Computed values

When tetragonal (P42/nmc) Hf0.5Zr0.5O2 with Ge on 3.12% of the cation sites and Ce on 3.12% of the cation sites (stress-free, one quasi-random Hf15Zr15GeCeO64 cell) is calculated with r2SCAN+rVV10, the average Bader charge per Ge atom is 2.49 e, the average Bader charge per Hf atom is 2.74 e, the average Bader charge per Zr atom is 2.70 e, the average Bader charge per Ce atom is 2.42 e and the average Bader charge per O atom is -1.35 e.